LDA run on UAuSb2 (No. 129) (remark: not the ground state) finished: near-Fermi-level density of states (DOS, window half-width ≈ 0.2 eV) = 2.193 states/eV per atom, spin polarization near E_F = 76.14 %, largest on-site spin moment = 1.965 μ_B
r²SCAN+rVV10 run on LuFe2CoC (No. 123), constrained to the ScFe2CoC lattice finished: net magnetic moment μ = 0.91 μB/atom
r2SCAN run on Y3Ni2Zn3 (No. 189) finished: formation energy = -0.38 eV per atom
PBEsol run on Rb3TaSeTe3 (R3m) finished: volume per atom = 39.8 Å³/atom
WC run on LiLa2FeO6 (No. 148), -1.5% strain applied along the [0001] axis (remark: not the ground state) finished: largest on-site spin moment = 2.276 μ_B
PET-MAD-S 1.6 (machine-learned potential) run on MgTaCu4 (No. 216), biaxially strained by +1.5% in the (001) plane, cell otherwise fixed finished: E_strained − E_unstrained = 5.533 meV atom⁻¹, mean in-plane normal stress in the tension-positive convention = 4.243 GPa
r2SCAN run on MgHfNi4 (No. 216) finished: volume per atom = 12.9 Å³/atom
PBEsol run on Zr3Pt2Si4 (No. 12) finished: formation energy = -1.02 eV per atom